{"compound": "fcc Al(111)/MnP-type NiSi(010) interface", "system": "bottom-to-top order, 4:1 surface-cell match, maximum strain 2.2%, 14° twist between close-packed rows of successive crystals", "method": "r2SCAN meta-GGA", "remark": "an idealized interface", "net charge per unit area of the bottom Al from Bader analysis [e/nm²]": 10.4, "net Bader charge per unit area of the upper NiSi [e/nm²]": -10.4}